[r2SCAN with semicore states] amorphous In-Zn-O with In:Zn = 2:1, In atom (bonded to 5 O at 2.06 to 2.34 Å), melt-quench model no. 3, without defects (remark: such values missed their lab check, which had only other elements; a learned potential made the glass): quadrupole coupling C_Q of ¹¹⁵In = -259 MHz
[HSE06 ΔSCF on r2SCAN+rVV10 geometries] bare (010) face of beta-Ga2O3, surface Ga atom (bonded to 4 O; 0.7 Å below the adsorbate-free surface's top heavy atom) beside reacted AsH3 (split into AsH2 (on Ga) and H (on O)), surface concentration Γ = 0.73 nm⁻² (remark: its lab check passed, but had no case like this; the surface is metastable, as it has a lower form; other products may be lower): core-level Ga 2p3/2 binding-energy shift (relative to the substrate's own line) = 0.96 eV
[r2SCAN molecular dynamics] bare rutile TiO2(110), recoil ejection of Ti from the surface, kick along the outward normal to the Ti atom, which has 5 Ti-O bonds to the surface and lies 1.44 Å below the highest atom, 1.15 nm² cell at 0 K, one trajectory after a recoil of 27.24 eV: force pulling the Ti back (at 47.13 fs) = 3.66 eV/Å, force pulling the Ti back (at 57.1 fs) = 2.16 eV/Å, force pulling the Ti back (at 70.62 fs) = 1.18 eV/Å, force pulling the Ti back (at 85.46 fs) = 0.71 eV/Å
[r2SCAN+rVV10 on rescaled r2SCAN geometries] Ta2N [P-31m], one Br atom captured by the Ta monovacancy (remark: not checked against measurements; the lowest interstitial has a host atom off its site, which may take a high barrier to reach; in the undisturbed crystal it would dissolve less, bind to vacancies more strongly and perhaps move faster; the small cell strains the interstitial, raising its energy): log10 of the vacancies per host atom needed to trap half of the Br (100 °C) = -80.7, log10 of the vacancies per host atom needed to trap half of the Br (400 °C) = -44.8, log10 of the vacancies per host atom needed to trap half of the Br (800 °C) = -28.2
[PBEsol on HSE06 geometries] zincblende InP, complex formed by a phosphorus monovacancy and selenium substituting for phosphorus, charge +1, spin 1/2, about C1 symmetry, nucleus: P with 4 In at 2.55 to 2.56 Å, 2.55 Å from the atom with the most spin (remark: this charge is never the stable one; the isotropic part lacks core polarization; in a test radical the isotropic part was over 25% off the all-electron value): isotropic ³¹P hyperfine coupling a = 122 MHz, axial ³¹P hyperfine coupling b (A∥ = a + 2b) = 20.4 MHz
[r²SCAN] PtCoO2 [R-3m], delafossite structure, in shear on (0001) along [01-10], other stresses relaxed: distance between the Pt-O neighbours that the load stretches most (at 0% shear strain) = 1.999 Å, distance between the Pt-O neighbours that the load stretches most (at 1.4% shear strain) = 1.999 Å, distance between the Pt-O neighbours that the load stretches most (at 3.5% shear strain) = 2.000 Å, distance between the Pt-O neighbours that the load stretches most (at 7% shear strain) = 2.002 Å, distance between the Pt-O neighbours that the load stretches most (at 10.5% shear strain) = 2.007 Å, distance between the Pt-O neighbours that the load stretches most (at 14% shear strain) = 2.013 Å
[harmonic transition-state theory on RPBE//rev-vdW-DF2] SiH2Cl2* scission to SiHCl2* + H* over Ni-terminated δ-phase Ni2Si (100) (lattice axes b < a < c) carrying 2.9 preadsorbed PF3 per nm², simulation cell of 1.05 nm² in the surface plane (remark: the layer rearranges into a higher form than its reference, and a lower one may exist): log10 of the backward rate constant in s⁻¹ (300 °C, per site at unit coverages) = 10.4, log10 of the reaction probability per collision from the gas (300 °C, if the layer doesn't block it) = -1.3
[transition-state theory on PBEsol] single Au atom adsorbed at an A-type, square-microfaceted step of Hf(0001) (remark: the same calculation in r2SCAN+rVV10 missed its lab check on barriers): rate per path of descending the step by a hop (25 °C) = 1100 s⁻¹, rate per path of descending the step by a hop (100 °C) = 74000 s⁻¹, rate per path of descending the step by a hop (250 °C) = 9.3e+06 s⁻¹, rate per path of descending the step by a hop (400 °C) = 1.4e+08 s⁻¹
[r²SCAN] amorphous Ga-Zn-O with Ga:Zn = 1:5, Ga atom (bonded to 4 O; 3.80 Å from the defect) at an O vacancy (charge 0; the missing O was bonded to 1 Ga and 2 Zn; nearest metals Zn at 1.6 Å, Zn at 1.6 Å, Ga at 1.6 Å, Zn at 3.2 Å and Zn at 3.4 Å) (remark: not checked against measurements; a learned potential made the glass; with the core hole its sign may differ): initial-state Ga 1s binding-energy shift (relative to its element's mean in the defect-free film) = 0.09 eV, initial-state Ga 1s binding-energy shift (relative to the same atom without the defect) = -0.01 eV
[HSE06-D3(BJ)//r2SCAN+rVV10] m-HfO2(-111) surface with mixed hydroxylation, 2.3 bridging and 2.3 terminal OH per nm², reaction O-SiH2(NHtBu)* + H2O → O-SiH2(OH)* + tBuNH2 (co-reactant's ligand exchange; following O-H* + SiH2(NHtBu)2 → O-SiH2(NHtBu)* + tBuNH2; the grafted Si is bonded to two O of the surface), 1.31 nm² slab cell (remark: not checked against measurements; other bonds change too): reaction energy (from the separated reactants to the separated products) = -0.02 eV, reaction energy (from the separated reactants to the adsorbed products, before desorption) = -0.93 eV, desorption energy of the gaseous product = 0.91 eV
[r2SCAN+rVV10] WCl5 adsorbed on W(110), with half a layer of O in threefold hollows (2×1), coverage 0.88 per nm², reacted: split into WCl4 (on O and W) and Cl (on W), 1 W-Cl bond opened (remark: not checked against measurements; other products may be lower): reactive adsorption energy from the gas (negative if exothermic) = -3.51 eV
[RPBE] Ge diffusion along the Σ7 (21-30)[0001] symmetric tilt grain boundary in hcp Ru (remark: the same calculation in r2SCAN missed its lab check): energy of the substitutional Ge above the most stable state of Ge there = 0.00 eV, energy of the pair of substitutional Ge and a vacancy on Ru sites above the most stable state of Ge there = 0.79 eV, energy of the Ge interstitial or interstitialcy above the most stable state of Ge there = 1.23 eV
[rev-vdW-DF2] adsorbed N atom on the Rh(100) surface, N coverage 10.4 atoms/nm² (6 per cell), most weakly bound adatom at its most stable site, the rest staying adsorbed (remark: metastable, as a structure with two adatoms bonded lies lower): height of N above the clean surface's top atoms = 1.50 Å, distance from N to the nearest Rh = 1.88 Å, distance from N to the nearest other N of the layer = 2.82 Å, Bader charge of N = -0.62 e
[HSE06 on r2SCAN geometries] Al_Mg-doped MgZnO2 (Pmc21) at 12.5% site fraction, 2.6×10²¹ Al/cm³, atomically ordered alloy, neutral dopants on a regular lattice, r2SCAN cell of the dopant-free crystal, SOC off (remark: this method missed its lab check): Fermi level above the valence band edge = 5.205 eV, rise of the absorption edge = 1.389 eV, optical effective mass of the electrons = 0.549 m_e, unscreened plasma energy = 2.58 eV
[DD-PBE0 on HSE06 geometries] wurtzite AlN [P63mc], O on N's site next to Zr on Al's site, charge 0, spin 1, about Cs symmetry, nucleus: Al with 4 N at 1.84 to 1.90 Å, 3.26 Å from the atom with the most spin, mean of 2 alike (remark: the ground state is unsure): net spin on the atom (in its Voronoi cell) = 0.012 electrons
[HSE06] ordered Ga0.875Al0.125As [F-43m], platinum substituting for gallium, ordered alloy, Wyckoff position 4a, coordinated by 4 As at an average distance of 2.46 Å (remark: spin-orbit coupling matters here, and is left out; less sure for a partly filled d or f shell; a charge may not be stable): transition level above valence band (-1/-2) = 1.25 eV, transition level below conduction band (-1/-2) = 0.23 eV